Calculated properties

Crystal & Symmetry & Theory & Remark & ΔH$_f$ [eV per atom] \\
\hline
AlBNP & R3m & LDA & - & -1.0 \\
AsAuLi$_2$Se$_4$ & P-42m & SevenNet-l3i5 (machine-learned potential) & - & -0.5 \\
O$_6$Pb$_2$SnTi & P2$_1$/c & LDA & doubtful: it includes the strain energy of another functional's geometry & -2.1 \\
HgSe$_2$Sn & R-3m & PBE & - & -0.3 \\
Al$_2$Ru$_3$Ti & P-3m1 & r²SCAN & doubtful: it includes the strain energy of another functional's geometry & -0.8 \\
Ga$_2$N$_5$Sc$_2$Y & R3m & PBEsol & - & -1.2 \\
BiPt$_6$Sb & I4mm & PBE & - & -0.1 \\
AsGa$_4$PSb$_2$ & P3m1 & LDA & - & -0.2 \\
HfSi$_4$TiW$_2$ & Pmm2 & SevenNet-0 (machine-learned potential) & - & -0.4 \\
Al$_7$CuNb$_2$Ta & Cm & PBE & - & -0.3 \\
Si$_{12}$Ta$_4$TiZr & P2 & r²SCAN & - & -0.5 \\
BiVC2 & R3m & PET-OMat-S+D3(BJ) (machine-learned potential) & - & 1.0 \\